When Ni2Co3Ru(1 1 0) (Pmmm) (4.1 Å thick layer) is calculated with DFT (PBEsol), the electron work function is 5.17 eV.
When the (11-20) surface of NiCu3 (R-3m) (7.4 Å film) is calculated with DFT-LDA, the electron work function is 4.76 eV.
We ran WC on the (010) surface of IrCS4 (P21/c) (8.5 Å film) and found that its electron work function is 4.82 eV.
We ran r2SCAN meta-GGA on NbHfCN(11-20) (R3m) (8.0 Å thick layer) and found that its electron work function is 3.33 eV.
We ran optB88-vdW on the (110) surface of InBi (F-43m) (7.1 Å film) (remark: doubtful) and found that its electron work function is 4.27 eV.
We ran DFT (PBEsol) on a (001) film of In (indium) (thickness t ≈ 11 Å) and found that its electron work function is 4.06 eV.
We ran DFT (PBE) on the (001) surface of Hf2ZrC3 (Immm) (14.6 Å film) and found that its electron work function is 3.58 eV.
When InAg(1 0 0) (C2/m) (14.4 Å thick layer) is calculated with WC, the electron work function is 4.13 eV.